According to r2SCAN+rVV10, Ni(111) with adsorbed BF3 and no other surface species or termination layer (molecular adsorbate, areal density 1.20 nm⁻²) has a shortest nonbonded distance from adsorbate F to surface Ni of 3.00 Å and a largest change in B-F bond length on adsorption of 0.005 Å.